Computed values

| compound | space group | system | method | remark | result |
|---|---|---|---|---|---|
| fluorinated (110)-oriented rutile SnO2 with a surface fluorine concentration of 9.3 atoms nm⁻² | - | top Sn atom (originally bonded to 5 O and 1 F) carrying 4 SCH3 (the surface has 4 F fewer), cell area 1.29 nm² | r2SCAN+rVV10 | a state may be metastable; sensitive to the slab's thickness | Bader charge q of the tin atom 1.75 e; Σq_Bader over the ligands -1.18 e; displacement of the Sn atom toward the vacuum 2.56 Å; length of the shortest bond between Sn and a surface atom 2.15 Å; number of remaining Sn–surface bonds 1 |
| cubic AlGa7As8 | F-43m | Sn_{Al}, alloy with an ordered atomic arrangement | r²SCAN | - | tin Bader net charge at a total defect charge of +1 0.85 e |